Simulation summary

Q: What does r2SCAN+SOC give for CsKNaLuF<sub>6</sub> (space group I-4, No. 82) (remark: doubtful: the cell and its end members may not have kept one structure)?
A: The mixing energy relative to K<sub>2</sub>NaLuF<sub>6</sub> and Cs<sub>2</sub>NaLuF<sub>6</sub> in the I4/m structure is 11.37 meV atom⁻¹.